DFT results

Within r2SCAN + spin-orbit coupling, holes in α-alane (aluminum trihydride) is found to have a peak thermoelectric power factor per relaxation time at room temperature of 60 ×10¹⁰ W/(m K² s), a peak thermoelectric power factor per relaxation time at 600 K of 100 ×10¹⁰ W/(m K² s) and a peak thermoelectric power factor per relaxation time at 900 K of 120 ×10¹⁰ W/(m K² s).
Electrons in Y₄C₃ [I-43d, cubic] was studied in HSE06 + spin-orbit coupling, where its peak thermoelectric power factor per relaxation time at room temperature equals 7.0 ×10¹⁰ W/(m K² s), its peak thermoelectric power factor per relaxation time at 600 K equals 18 ×10¹⁰ W/(m K² s) and its peak thermoelectric power factor per relaxation time at 900 K equals 31 ×10¹⁰ W/(m K² s).
Within r2SCAN + spin-orbit coupling, electrons in antimonselite (diantimony triselenide) (remark: The undoped crystal's own electrons and holes change the coefficient by 10 μV/K or more up to 10¹⁸ per cm³ at 900 K, and the second set's often at heavier doping and lower temperature too. Those values hang on the gap, and on giving electrons and holes the same relaxation time. r2SCAN usually makes a gap too narrow. HSE06 gives these bands a gap of 1.31 eV) is found to have a peak thermoelectric power factor per relaxation time at room temperature of 12 ×10¹⁰ W/(m K² s), a peak thermoelectric power factor per relaxation time at 600 K of 23 ×10¹⁰ W/(m K² s) and a peak thermoelectric power factor per relaxation time at 900 K of 33 ×10¹⁰ W/(m K² s).
Within r2SCAN + spin-orbit coupling, electrons in IrBiP [P2₁/c, monoclinic] (remark: The undoped crystal's own electrons and holes change the coefficient by 10 μV/K or more up to 10¹⁸ per cm³ at 300 K, up to 10¹⁹ at 600 K and up to 10²⁰ at 900 K, and the second set's often at heavier doping and lower temperature too. Those values, of which some even have their sign reversed, hang on the gap, and on giving electrons and holes the same relaxation time. r2SCAN usually makes a gap too narrow. HSE06 gives these bands a gap of 0.44 eV) is found to have a largest ratio of power factor to scattering time at room temperature with a thermopower of at least 100 μV/K in magnitude of 7.5 ×10¹⁰ W/(m K² s) and a largest ratio of power factor to scattering time at 600 K with a thermopower of at least 100 μV/K in magnitude of 25 ×10¹⁰ W/(m K² s).
Within HSE06 + spin-orbit coupling, holes in ordered BaSe₀.₂₅S₀.₇₅ [Cmmm, orthorhombic] is found to have a peak thermoelectric power factor per relaxation time at room temperature of 19 ×10¹⁰ W/(m K² s), a peak thermoelectric power factor per relaxation time at 600 K of 49 ×10¹⁰ W/(m K² s) and a peak thermoelectric power factor per relaxation time at 900 K of 71 ×10¹⁰ W/(m K² s).
Within HSE06 + spin-orbit coupling, electrons in NiSi₆₄ [P-43m, cubic] is found to have a peak thermoelectric power factor per relaxation time at room temperature of 9.9 ×10¹⁰ W/(m K² s), a peak thermoelectric power factor per relaxation time at 600 K of 27 ×10¹⁰ W/(m K² s) and a peak thermoelectric power factor per relaxation time at 900 K of 51 ×10¹⁰ W/(m K² s).
Within HSE06 + spin-orbit coupling, holes in ZnIn2Te4 [P-42m] is found to have a peak thermoelectric power factor per relaxation time at room temperature of 5.8 ×10¹⁰ W/(m K² s), a peak thermoelectric power factor per relaxation time at 600 K of 21 ×10¹⁰ W/(m K² s) and a peak thermoelectric power factor per relaxation time at 900 K of 41 ×10¹⁰ W/(m K² s).
Within HSE06 + spin-orbit coupling, holes in LiNbO3-type zinc metatitanate [R3c, rhombohedral] is found to have a peak thermoelectric power factor per relaxation time at room temperature of 13 ×10¹⁰ W/(m K² s), a peak thermoelectric power factor per relaxation time at 600 K of 37 ×10¹⁰ W/(m K² s) and a peak thermoelectric power factor per relaxation time at 900 K of 52 ×10¹⁰ W/(m K² s).